DFT results

1. short-circuited TiN(001)/KNbO$_{3}$(001)/TiN(001) heterostructure with KNbO$_{3}$ in the tetragonal P4mm phase, 16 cation planes thick, ending in NbO2 below and KO above, rock-salt TiN strained to fit the film, started as one domain, polarized away from the top interface, at the interface that the polarization points toward: r2SCAN+rVV10 (remark: not checked against measurements; the electrode is strained by up to 6.0%) surface density of contacts between the film's O and the electrode's Ti 12.7 per nm², min. contact length (film O to electrode Ti) 2.06 Å, mean separation of film O and electrode Ti atoms in contact across the interface 2.06 Å, surface density of contacts between the film's Nb and the electrode's N 6.3 per nm², min. contact length (film Nb to electrode N) 2.21 Å, mean separation of film Nb and electrode N atoms in contact across the interface 2.21 Å
2. a shorted capacitor of polar (Pca21) Hf0.5Zr0.5O2 (001) between Ti-ended TiN(111) electrodes, 8 cation planes thick, ordered alloy, rock-salt TiN strained to fit the film, single domain, polarization counted from cubic fluorite, with Sn in place of all the outermost cations at its top interface, polarized away from the top interface, at the interface that the polarization points away from: r2SCAN+rVV10 (remark: not checked against measurements; an interface reacted; the film became distorted at an interface; the film reconstructed here) surface density of contacts between the film's O and the electrode's Ti 22.7 per nm², min. contact length (film O to electrode Ti) 1.93 Å, mean separation of film O and electrode Ti atoms in contact across the interface 2.03 Å, surface density of contacts between the film's Sn and the electrode's Ti 18.9 per nm², min. contact length (film Sn to electrode Ti) 2.96 Å, mean separation of film Sn and electrode Ti atoms in contact across the interface 3.20 Å
3. TiN(111)/t-HfO$_{2}$(100)/TiN(111) capacitor (P42/nmc film, N-terminated electrodes) under short-circuit boundary conditions, 8 cation planes thick, clamped to the polar phase's lattice, pseudocubic indices, fourfold axis in the plane along the polar phase's long axis, rock-salt TiN strained to fit the film, abrupt single-domain model, at the wider of its two interfaces: r2SCAN+rVV10 (remark: not checked against measurements; an electrode reconstructed; the film reconstructed here) surface density of contacts between the film's O and the electrode's Ti 7.6 per nm², min. contact length (film O to electrode Ti) 1.93 Å, mean separation of film O and electrode Ti atoms in contact across the interface 2.21 Å, surface density of contacts between the film's Hf and the electrode's N 3.8 per nm², min. contact length (film Hf to electrode N) 2.02 Å, mean separation of film Hf and electrode N atoms in contact across the interface 2.15 Å